AlBr₂(ads) → AlBr(ads) + Br(ads) on Al-terminated Al₃Ta(110) by rev-vdW-DF2 -> Al-Br distance in the transition state (breaking bond) 5.20 Å, magnitude of the transition state's imaginary frequency (rigid slab) 14 cm-1, net Bader charge on the adsorbate in the transition state -0.72 e, zero-point correction to the forward barrier -0.01 eV
*Al(CH₃)₂BrCl → *Al(CH₃)₂Cl + *Br on the Al/Sc-terminated Al₃Sc(111) facet by rev-vdW-DF2 -> Al-Br distance in the transition state (breaking bond) 2.81 Å, magnitude of the transition state's imaginary frequency (rigid slab) 52 cm-1, net Bader charge on the adsorbate in the transition state -0.82 e, zero-point correction to the forward barrier 0.00 eV
surface reaction AlBrCl₃* → AlCl₃* + Br* on the Al-terminated γ-TiAl(110) surface by rev-vdW-DF2 -> Al-Br distance in the transition state (breaking bond) 2.51 Å, magnitude of the transition state's imaginary frequency (rigid slab) 76 cm-1, net Bader charge on the adsorbate in the transition state -1.19 e, zero-point correction to the forward barrier 0.01 eV
bond scission of adsorbed Al(CH₃)₂Br that gives Al(CH₃)₂* and Br* on molybdenum (321) by rev-vdW-DF2 (remark: the barrier may be too low, as DFT didn't follow the whole path) -> Al-Br distance in the transition state (breaking bond) 3.71 Å, magnitude of the transition state's imaginary frequency (rigid slab) 38 cm-1, net Bader charge on the adsorbate in the transition state -0.41 e, zero-point correction to the forward barrier -0.02 eV
AlBrI₂(ads) → AlI₂(ads) + Br(ads) on Al-terminated Al₃Ti(110) by rev-vdW-DF2 -> Al-Br distance in the transition state (breaking bond) 3.08 Å, magnitude of the transition state's imaginary frequency (rigid slab) 45 cm-1, net Bader charge on the adsorbate in the transition state -1.35 e, zero-point correction to the forward barrier -0.01 eV